First-principles data

| Crystal | System | Method | Remark | Result |
|---|---|---|---|---|
| O vacancy with added H near the amorphous Al2O3/amorphous InGaZnO4 interface | 6.4 Å into the amorphous InGaZnO4 from interface 1 | HSE06 | one site in one model; the defect moves or rebonds away from this site; a lower structure may be missing; the passivant doesn't stay bonded at the defect; includes a wider rearrangement of the stack; not checked against measurements | energy gain on capture of a free H atom (positive if bound), Fermi level at the a-InGaZnO4 valence band maximum 5.51 eV; E_bind of H (isolated-atom reference, positive = stable against loss of the atom), E_F at mid-gap of amorphous InGaZnO4 4.20 eV; binding energy with respect to atomic H (positive = exothermic binding) at E_F = E_C of amorphous InGaZnO4 2.89 eV |
| O vacancy with added H near the amorphous HfO2/amorphous InGaZn4O7 interface | 1.8 Å into the amorphous HfO2 from interface 1 | HISS | one site in one model; the defect moves or rebonds away from this site; a lower structure may be missing; the passivant doesn't stay bonded at the defect; not checked against measurements | energy gain on capture of a free H atom (positive if bound), Fermi level at the a-InGaZn4O7 valence band maximum 6.05 eV; E_bind of H (isolated-atom reference, positive = stable against loss of the atom), E_F at mid-gap of amorphous InGaZn4O7 4.35 eV; binding energy with respect to atomic H (positive = exothermic binding) at E_F = E_C of amorphous InGaZn4O7 2.65 eV |
| substitutional C on the Si site with added H near the SiO2/4H-SiC{0001} interface | 3.2 Å into the 4H-SiC from interface 1, the Si face, (0001), of 4H-SiC against SiO2 | r2SCAN | one site in one model; the passivant doesn't stay bonded at the defect; not checked against measurements | E_bind of H (isolated-atom reference, positive = stable against loss of the atom), same charge +1 with and without the atom 3.90 eV; E_bind of H (isolated-atom reference, positive = stable against loss of the atom), same charge 0 with and without the atom 2.30 eV; binding energy relative to an isolated H atom (positive if bound) with the Fermi level at the 4H-SiC valence band maximum 3.40 eV; energy released on binding a free H atom with the Fermi level in the middle of the 4H-SiC band gap 2.30 eV |
| Si_Ga with added H near the a-Al2O3/a-InGa3Zn2O8 interface | 2.0 Å into the amorphous InGa3Zn2O8 from interface 1 | HISS | one site in one model; the passivant doesn't stay bonded at the defect; its depth differs with its charge; not checked against measurements | energy gain on capture of a free H atom (positive if bound), Fermi level at the a-InGa3Zn2O8 valence band maximum 5.94 eV; E_bind of H (isolated-atom reference, positive = stable against loss of the atom), E_F at mid-gap of amorphous InGa3Zn2O8 4.03 eV |
| oxygen vacancy with incorporated hydrogen near the interface of amorphous SiO2 on amorphous InGaZnO4, model 2 | 1.2 Å into the amorphous InGaZnO4 from interface 1 | r2SCAN | one site in one model; not checked against measurements | E_bind of H (isolated-atom reference, positive = stable against loss of the atom), same charge +1 with and without the atom 3.41 eV |
| an O vacancy with added H near the interface of amorphous HfO2 on amorphous InGa3Zn2O8 | 0.1 Å into the amorphous HfO2 from interface 2 | r2SCAN | one site in one model; not checked against measurements | E_bind of H (isolated-atom reference, positive = stable against loss of the atom), same charge +1 with and without the atom 2.82 eV |
| N on O's site with added H near the interface of amorphous Al2O3 on bixbyite In2O3(001) | 0.1 Å into the bixbyite In2O3 from interface 1 | HSE06 | one site in one model; includes a wider rearrangement of the stack; not checked against measurements | hydrogen binding energy referenced to the isolated atom (Fermi energy at the center of the bixbyite In2O3 bandgap, positive if favorable) 4.11 eV |
| complex of a Zn vacancy and added H near the a-Al2O3/a-InGaZn4O7 heterointerface | 2.4 Å into the amorphous InGaZn4O7 from interface 1 | HSE06 | one site in one model; includes a wider rearrangement of the stack; not checked against measurements | E_bind of H (isolated-atom reference, positive = stable against loss of the atom), same charge 0 with and without the atom 5.37 eV; energy gain on capture of a free H atom (positive if bound), Fermi level at the a-InGaZn4O7 valence band maximum 6.58 eV; E_bind of H (isolated-atom reference, positive = stable against loss of the atom), E_F at mid-gap of amorphous InGaZn4O7 4.53 eV; binding energy with respect to atomic H (positive = exothermic binding) at E_F = E_C of amorphous InGaZn4O7 3.30 eV |